Simulation summary

At the r2SCAN+rVV10 level, C₁₂H₁₃BN₈ (P2₁) shows an energy spacing of the two uppermost valence bands of 0.00 eV.
At the r2SCAN+rVV10 level, Tl₄SiS₄ (Cc) shows an energy spacing of the two uppermost valence bands of 0.22 eV.
At the DFT-r2SCAN level, KNbO₃ (Pm3̄m) shows an energy spacing of the two uppermost valence bands of 0.00 eV.
According to r2SCAN+rVV10, C₂H₉N₄NaO₃S (P1̄) has an energy spacing of the two uppermost valence bands of 0.00 eV.
According to r2SCAN+rVV10, La2TeS2 (P-3m1) has an energy spacing of the two uppermost valence bands of 0.22 eV.
At the DFT-r2SCAN level, Sc₃BSe₆ (Cmc2₁) shows an energy spacing of the two uppermost valence bands of 0.02 eV.
According to r2SCAN+rVV10, CsTl₂SrCl₅ (Immm) has an energy spacing of the two uppermost valence bands of 0.38 eV.
At the r2SCAN+rVV10 level, K₃SiTe₃ (C2/m) shows an energy spacing of the two uppermost valence bands of 0.23 eV.